According to ωB97M-V//ωB97X-D3(BJ), the gas-phase ligand exchange TiI4 + In(CH3)3 → Ti(CH3)I3 + In(CH3)2I has a Eckart tunneling factor at the highest transition state (100 °C) of 1, a Eckart tunneling factor at the highest transition state (200 °C) of 1, a Eckart tunneling factor at the highest transition state (300 °C) of 1 and a Eckart tunneling factor at the highest transition state (400 °C) of 1. According to ωB97M-V//ωB97X-D3(BJ), the gas-phase reaction NbCl3I2 + HI → NbCl2I3 + HCl has a Eckart tunneling factor at the highest transition state (100 °C) of 1.3, a Eckart tunneling factor at the highest transition state (200 °C) of 1.2, a Eckart tunneling factor at the highest transition state (300 °C) of 1.1 and a Eckart tunneling factor at the highest transition state (400 °C) of 1.1. According to ωB97M-V//ωB97X-D3(BJ), the gas-phase oxidative addition PtCl2(CO)2 + HBr → PtHBrCl2(CO)2 has a Eckart tunneling factor at the highest transition state (100 °C) of 1.3, a Eckart tunneling factor at the highest transition state (200 °C) of 1.2, a Eckart tunneling factor at the highest transition state (300 °C) of 1.1 and a Eckart tunneling factor at the highest transition state (400 °C) of 1.1. At the ωB97M-V//ωB97X-D3(BJ) level, the gas-phase reaction SiH(CH3)3 + H2 → SiH2(CH3)2 + CH4 shows a Eckart tunneling factor at the highest transition state (100 °C) of 9.5, a Eckart tunneling factor at the highest transition state (200 °C) of 3.1, a Eckart tunneling factor at the highest transition state (300 °C) of 2 and a Eckart tunneling factor at the highest transition state (400 °C) of 1.6. According to ωB97M-V//ωB97X-D3(BJ), the gas-phase ligand exchange TaCp(CO)4 + AlCl3 → TaCl(CO)4 + AlCpCl2 has a Eckart tunneling factor at the highest transition state (100 °C) of 1, a Eckart tunneling factor at the highest transition state (200 °C) of 1, a Eckart tunneling factor at the highest transition state (300 °C) of 1 and a Eckart tunneling factor at the highest transition state (400 °C) of 1. According to ωB97M-V//ωB97X-D3(BJ), the gas-phase abstraction by OH from Co(acetylacetonate)2, giving Co(CH3C(O)CHC(CH2)O)(acetylacetonate) + H2O (acac: acetylacetonate) has a Eckart tunneling factor at the highest transition state (100 °C) of 0.95, a Eckart tunneling factor at the highest transition state (200 °C) of 0.93, a Eckart tunneling factor at the highest transition state (300 °C) of 0.92 and a Eckart tunneling factor at the highest transition state (400 °C) of 0.91. According to ωB97M-V//ωB97X-D3(BJ), the bimolecular gas-phase abstraction step NH2 + Al(CH3)3 → NH3 + Al(CH2)(CH3)2 has a Eckart tunneling factor at the highest transition state (100 °C) of 1, a Eckart tunneling factor at the highest transition state (200 °C) of 1, a Eckart tunneling factor at the highest transition state (300 °C) of 1 and a Eckart tunneling factor at the highest transition state (400 °C) of 1. According to ωB97M-V//ωB97X-D3(BJ), the gas-phase protolysis Ir(acac)(CO)2 + HBr → IrBr(CO)2 + Hacac (Hacac: acetylacetone (enol), acac: acetylacetonate) has a Eckart tunneling factor at the highest transition state (100 °C) of 1, a Eckart tunneling factor at the highest transition state (200 °C) of 1, a Eckart tunneling factor at the highest transition state (300 °C) of 1 and a Eckart tunneling factor at the highest transition state (400 °C) of 1. At the ωB97M-V//ωB97X-D3(BJ) level, the gas-phase ligand exchange RhH(CO)4 + In(CH3)3 → Rh(CH3)(CO)4 + InH(CH3)2 shows a Eckart tunneling factor at the highest transition state (100 °C) of 1, a Eckart tunneling factor at the highest transition state (200 °C) of 1, a Eckart tunneling factor at the highest transition state (300 °C) of 1 and a Eckart tunneling factor at the highest transition state (400 °C) of 1. According to ωB97M-V//ωB97X-D3(BJ), the gas-phase reaction Ta(NH2)Cl4 + NH3 → Ta(NH2)2Cl3 + HCl has a Eckart tunneling factor at the highest transition state (100 °C) of 1, a Eckart tunneling factor at the highest transition state (200 °C) of 1, a Eckart tunneling factor at the highest transition state (300 °C) of 1 and a Eckart tunneling factor at the highest transition state (400 °C) of 1. At the ωB97M-V//ωB97X-D3(BJ) level, the gas-phase protolysis NiCp(NO) + HCl → NiCl(NO) + CpH (remark: spin-contaminated) shows a Eckart tunneling factor at the highest transition state (100 °C) of 1, a Eckart tunneling factor at the highest transition state (200 °C) of 1, a Eckart tunneling factor at the highest transition state (300 °C) of 1 and a Eckart tunneling factor at the highest transition state (400 °C) of 1. At the ωB97M-V//ωB97X-D3(BJ) level, the gas-phase reaction SiCl(CH3)2(NH2) + NH3 → SiCl(CH3)(NH2)2 + CH4 shows a Eckart tunneling factor at the highest transition state (100 °C) of 5.8, a Eckart tunneling factor at the highest transition state (200 °C) of 2.6, a Eckart tunneling factor at the highest transition state (300 °C) of 1.8 and a Eckart tunneling factor at the highest transition state (400 °C) of 1.5. According to ωB97M-V//ωB97X-D3(BJ), the gas-phase oxidative addition RhH(CO)3 + PH3 → RhH2(PH2)(CO)3 has a Eckart tunneling factor at the highest transition state (100 °C) of 1.1, a Eckart tunneling factor at the highest transition state (200 °C) of 1, a Eckart tunneling factor at the highest transition state (300 °C) of 1 and a Eckart tunneling factor at the highest transition state (400 °C) of 1. At the ωB97M-V//ωB97X-D3(BJ) level, the gas-phase metathesis reaction Pt(C5H7O2)2 + SiH2I2 ⟶ Pt(C5H7O2)I + SiH2IOC(CH3)(CHC(CH3)(O)) (acac: acetylacetonate) shows a Eckart tunneling factor at the highest transition state (100 °C) of 1, a Eckart tunneling factor at the highest transition state (200 °C) of 1, a Eckart tunneling factor at the highest transition state (300 °C) of 1 and a Eckart tunneling factor at the highest transition state (400 °C) of 1. At the ωB97M-V//ωB97X-D3(BJ) level, the gas-phase oxidative addition CuCp + SiH2Cl2 → CuH(SiHCl2)Cp shows a Eckart tunneling factor at the highest transition state (100 °C, triplet path) of 1, a Eckart tunneling factor at the highest transition state (200 °C, triplet path) of 1, a Eckart tunneling factor at the highest transition state (300 °C, triplet path) of 1 and a Eckart tunneling factor at the highest transition state (400 °C, triplet path) of 1. At the ωB97M-V//ωB97X-D3(BJ) level, the gas-phase reaction SiBr3Cl + HCl → SiBr2Cl2 + HBr shows a Eckart tunneling factor at the highest transition state (100 °C) of 1.1, a Eckart tunneling factor at the highest transition state (200 °C) of 1.1, a Eckart tunneling factor at the highest transition state (300 °C) of 1 and a Eckart tunneling factor at the highest transition state (400 °C) of 1. According to ωB97M-V//ωB97X-D3(BJ), the gas-phase ligand exchange Cu(P(CH3)3)Cp + Al(CH3)3 → Cu(P(CH3)3)(CH3) + Al(CH3)2Cp has a Eckart tunneling factor at the highest transition state (100 °C) of 1, a Eckart tunneling factor at the highest transition state (200 °C) of 1, a Eckart tunneling factor at the highest transition state (300 °C) of 1 and a Eckart tunneling factor at the highest transition state (400 °C) of 1. At the ωB97M-V//ωB97X-D3(BJ) level, the gas-phase protolysis WCl5F + HF → WCl4F2 + HCl shows a Eckart tunneling factor at the highest transition state (100 °C) of 1.2, a Eckart tunneling factor at the highest transition state (200 °C) of 1.1, a Eckart tunneling factor at the highest transition state (300 °C) of 1.1 and a Eckart tunneling factor at the highest transition state (400 °C) of 1. At the ωB97M-V//ωB97X-D3(BJ) level, the gas-phase reaction MoCp2 + Si(OH)(NH2)3 → MoH(OSi(NH2)3)Cp2 (second reactant: a molecular model of a silanol on nitride; surface modeled: silicon nitride) shows a Eckart tunneling factor at the highest transition state (100 °C, singlet path) of 3.6, a Eckart tunneling factor at the highest transition state (200 °C, singlet path) of 2.1, a Eckart tunneling factor at the highest transition state (300 °C, singlet path) of 1.7 and a Eckart tunneling factor at the highest transition state (400 °C, singlet path) of 1.4. According to ωB97M-V//ωB97X-D3(BJ), the gas-phase reaction Hf(CH3)2Cp2 + HOSiH2OSiH2OH → Hf(OSiH2OSiH2OH)(CH3)Cp2 + CH4 (path: direct proton transfer from the second OH; second reactant: a molecular model of a pair of neighbouring silanols; surface modeled: silica) has a Eckart tunneling factor at the highest transition state (100 °C) of 1.2, a Eckart tunneling factor at the highest transition state (200 °C) of 1.1, a Eckart tunneling factor at the highest transition state (300 °C) of 1.1 and a Eckart tunneling factor at the highest transition state (400 °C) of 1. According to ωB97M-V//ωB97X-D3(BJ), the gas-phase protolysis MoOCl2F2 + HF → MoOClF3 + HCl has a Eckart tunneling factor at the highest transition state (100 °C) of 1.2, a Eckart tunneling factor at the highest transition state (200 °C) of 1.1, a Eckart tunneling factor at the highest transition state (300 °C) of 1.1 and a Eckart tunneling factor at the highest transition state (400 °C) of 1. At the ωB97M-V//ωB97X-D3(BJ) level, gas-phase ligand exchange between WO(CH3)2F2 and Al(CH3)3 to form WO(CH3)3F and Al(CH3)2F shows a Eckart tunneling factor at the highest transition state (100 °C) of 1, a Eckart tunneling factor at the highest transition state (200 °C) of 1, a Eckart tunneling factor at the highest transition state (300 °C) of 1 and a Eckart tunneling factor at the highest transition state (400 °C) of 1. At the ωB97M-V//ωB97X-D3(BJ) level, gas-phase ligand exchange between ZnCl2 and SiH2I2 to form ZnClI and SiH2ClI shows a Eckart tunneling factor at the highest transition state (100 °C) of 1, a Eckart tunneling factor at the highest transition state (200 °C) of 1, a Eckart tunneling factor at the highest transition state (300 °C) of 1 and a Eckart tunneling factor at the highest transition state (400 °C) of 1. At the ωB97M-V//ωB97X-D3(BJ) level, the bimolecular gas-phase abstraction step GeH3 + RhCl3 → GeH3Cl + RhCl2 shows a Eckart tunneling factor at the highest transition state (100 °C, doublet path) of 1, a Eckart tunneling factor at the highest transition state (200 °C, doublet path) of 1, a Eckart tunneling factor at the highest transition state (300 °C, doublet path) of 1 and a Eckart tunneling factor at the highest transition state (400 °C, doublet path) of 1. According to ωB97M-V//ωB97X-D3(BJ), the gas-phase protolysis MoOCl3 + HN(CH3)2 → MoO(N(CH3)2)Cl2 + HCl has a Eckart tunneling factor at the highest transition state (100 °C) of 1.1, a Eckart tunneling factor at the highest transition state (200 °C) of 1, a Eckart tunneling factor at the highest transition state (300 °C) of 1 and a Eckart tunneling factor at the highest transition state (400 °C) of 1. According to ωB97M-V//ωB97X-D3(BJ), the gas-phase ligand exchange MoH2Cp2 + Al(N(CH3)2)3 → MoH(N(CH3)2)Cp2 + AlH(N(CH3)2)2 has a Eckart tunneling factor at the highest transition state (100 °C) of 1, a Eckart tunneling factor at the highest transition state (200 °C) of 1, a Eckart tunneling factor at the highest transition state (300 °C) of 1 and a Eckart tunneling factor at the highest transition state (400 °C) of 1. According to ωB97M-V//ωB97X-D3(BJ), the gas-phase reaction WCl5 + Si(NH2)(OSiH3)3 → W(NHSi(OSiH3)3)Cl4 + HCl (second reactant: a molecular model of an amino group on oxide; surface modeled: silicon oxynitride) has a Eckart tunneling factor at the highest transition state (100 °C) of 0.88, a Eckart tunneling factor at the highest transition state (200 °C) of 0.89, a Eckart tunneling factor at the highest transition state (300 °C) of 0.90 and a Eckart tunneling factor at the highest transition state (400 °C) of 0.91. According to ωB97M-V//ωB97X-D3(BJ), the gas-phase reaction RuCl2(CO)3 + N2H4 → Ru(NH2NH)Cl(CO)3 + HCl has a Eckart tunneling factor at the highest transition state (100 °C) of 1, a Eckart tunneling factor at the highest transition state (200 °C) of 1, a Eckart tunneling factor at the highest transition state (300 °C) of 1 and a Eckart tunneling factor at the highest transition state (400 °C) of 1. According to ωB97M-V//ωB97X-D3(BJ), the gas-phase ligand exchange Ga(CH3)3 + BBr3 → Ga(CH3)2Br + BBr2CH3 has a Eckart tunneling factor at the highest transition state (100 °C) of 1.1, a Eckart tunneling factor at the highest transition state (200 °C) of 1, a Eckart tunneling factor at the highest transition state (300 °C) of 1 and a Eckart tunneling factor at the highest transition state (400 °C) of 1. At the ωB97M-V//ωB97X-D3(BJ) level, the gas-phase abstraction reaction between Ta(N(CH3)2)5 and CH3 producing Ta(CH3NCH2)(N(CH3)2)4 plus CH4 shows a Eckart tunneling factor at the highest transition state (100 °C) of 4.3, a Eckart tunneling factor at the highest transition state (200 °C) of 2.4, a Eckart tunneling factor at the highest transition state (300 °C) of 1.8 and a Eckart tunneling factor at the highest transition state (400 °C) of 1.5. According to ωB97M-V//ωB97X-D3(BJ), the vapor-phase oxidative addition (OA) step Pt(CH2CHCH2)2 + CH4 → PtH(CH2CHCH2)2(CH3) has a Eckart tunneling factor at the highest transition state (100 °C) of 1.7, a Eckart tunneling factor at the highest transition state (200 °C) of 1.4, a Eckart tunneling factor at the highest transition state (300 °C) of 1.2 and a Eckart tunneling factor at the highest transition state (400 °C) of 1.2. According to ωB97M-V//ωB97X-D3(BJ), the gas-phase addition OsO4 + CH3OH → OsO3(CH3O)(OH) has a Eckart tunneling factor at the highest transition state (100 °C) of 2.5, a Eckart tunneling factor at the highest transition state (200 °C) of 1.8, a Eckart tunneling factor at the highest transition state (300 °C) of 1.5 and a Eckart tunneling factor at the highest transition state (400 °C) of 1.3.